The (21-31) face of Ga3P6N13 (R3m, #160) was studied in r2SCAN (remark: may be polar), where its E_surf equals 2.04 J m-2.
The (111) face of BeGaSiN3 (C222, #21) was studied in r2SCAN (remark: may be polar), where its E_surf equals 2.77 J m-2.
Within r2SCAN, the (02-21) face of Ca3(AsO4)2 (R-3c, #167) is found to have an E_surf of 0.89 J m-2.
Within r2SCAN+rVV10, the (110) face of HgZn6BeTe8 (P-42m, #111) is found to have an E_surf of 0.42 J m-2.
Within r2SCAN, the (110) face of Li2Ca4SiTe3 (Pmmn, #59) is found to have an E_surf of 0.53 J m-2.
The (11-24) face of BiRhTeO6 (P-31c, #163) was studied in r2SCAN, where its E_surf equals 1.10 J m-2.
Within r2SCAN, the (100) surface of Zn2PdO4 (P4122) is found to have an E_surf of 1.61 J m-2.
The (023) face of CeZr2N4 (Cmcm, #63) was studied in r2SCAN, where its E_surf equals 1.46 J m-2.
Within r2SCAN, the (10-10) surface of W2Co3Si (P63/mmc) is found to have an E_surf of 2.91 J m-2.
Within r2SCAN, the (211) surface of Zr3Zn17 (Im-3) is found to have an E_surf of 1.34 J m-2.
The (101) surface of NaIn3Se3 (Pnnm) was studied in r2SCAN+rVV10, where its E_surf equals 0.47 J m-2.
The (101) face of LiAg2VS4 (I-4, #82) was studied in r2SCAN+rVV10, where its E_surf equals 0.42 J m-2.
The (001) surface of InI (Cmcm) was studied in r2SCAN+rVV10, where its E_surf equals 0.27 J m-2.
The (010) surface of IrSiS (P21/c) was studied in r2SCAN+rVV10, where its E_surf equals 1.84 J m-2.
The (100) face of KNaLa2V2O8 (P4mm, #99) was studied in r2SCAN, where its E_surf equals 0.96 J m-2.
Within r2SCAN, the (110) surface of Pb2HfO6 (Pbcn) is found to have an E_surf of 1.22 J m-2.
Within r2SCAN+D4, the (100) face of LiC32O4N2H33 (P1, #1) is found to have an E_surf of 0.13 J m-2.
Within LDA, the (10-10) face of CsSc2S3 (P-3m1, #164) is found to have an E_surf of 0.75 J m-2.
The (110) surface of ZrIrZn (Cmcm) was studied in LDA, where its E_surf equals 1.95 J m-2.
The (11-2) face of SrCo2F6 (Cm, #8) was studied in r2SCAN, where its E_surf equals 0.59 J m-2.
Within r2SCAN, the (011) face of La12AuTa3O28 (P2/m, #10) (remark: may be polar) is found to have an E_surf of 1.01 J m-2.
Within r2SCAN+rVV10, the (110) surface of Mg3CTe (Pm-3m) is found to have an E_surf of 1.15 J m-2.
Within r2SCAN, the (0001) face of La7IrO12 (R-3, #148) is found to have an E_surf of 0.89 J m-2.
Within r2SCAN, the (11-23) face of Sr3V2O8 (R-3m, #166) is found to have an E_surf of 0.77 J m-2.
The (110) face of BaSrHfSnO6 (F-43m, #216) was studied in r2SCAN, where its E_surf equals 1.46 J m-2.
Within r2SCAN+rVV10, the (201) face of Hf3TiGe7TcF32 (Cm, #8) is found to have an E_surf of 0.18 J m-2.
Within r2SCAN, the (100) face of MgCuAs (F-43m, #216) is found to have an E_surf of 0.87 J m-2.
The (100) face of B5C2N5 (Cm, #8) was studied in r2SCAN, where its E_surf equals 0.06 J m-2.
The (10-12) face of V2SiC (P63/mmc, #194) was studied in r2SCAN, where its E_surf equals 2.45 J m-2.
The (11-21) surface of CaRh3Zn2 (P6/mmm) was studied in PBEsol, where its E_surf equals 1.53 J m-2.
The (001) face of LaBiSe4 (P4/nmm, #129) was studied in r2SCAN+D4, where its E_surf equals 0.49 J m-2.
The (001) face of Y2Bi4O8Te (P4/mmm, #123) was studied in r2SCAN+rVV10 (remark: may be polar), where its E_surf equals 0.78 J m-2.